First-principles data

beta-Ga2O3 (C2/m), Cu on Ga's site, charge 0, spin 1, on the Ga site with 6 O at a mean 2.00 Å, about Cs symmetry, nucleus: Ga with 6 O at 1.94 to 2.08 Å, 3.07 Å from the atom with the most spin, mean of 2 alike / DD-PBE0 on HSE06 geometries / e²qQ/h for ⁶⁹Ga 10.9 MHz / atomic spin population (Voronoi partitioning) -0.002 electrons
wurtzite GaN (P63mc), O on N's site next to a vacancy of Ga, charge -1, spin 1/2, about C1 symmetry, nucleus: Ga with 4 N at 1.92 to 1.96 Å, 1.92 Å from the atom with the most spin / r²SCAN on HSE06 geometries / e²qQ/h for ⁶⁹Ga 13.4 MHz / atomic spin population (Voronoi partitioning) -0.007 electrons
GaInO4Zn (P2/m), vacancy–H defect pair (Va_Ga–H_i), Ga and Zn ordered in rows, charge -1, spin 1/2, about C1 symmetry, nucleus: Ga with 5 O at 1.86 to 2.18 Å, 1.89 Å from the atom with the most spin / DFT-HSE06 (remark: this charge is never the stable one) / e²qQ/h for ⁶⁹Ga -11.6 MHz / EFG asymmetry (V_xx − V_yy)/V_zz 0.38 / atomic spin population (Voronoi partitioning) -0.010 electrons / integrated s spin density inside the atomic PAW sphere -0.005 electrons / atomic p spin population ρ_p (PAW sphere) -0.010 electrons / integrated d spin density inside the atomic PAW sphere 0.001 electrons